Simulation summary

Crystal, Space group, Theory, Magnetization [T]
tetragonal Mo1 Nb1 O6 Sr2, I4/m, r2SCAN meta-GGA, 0.00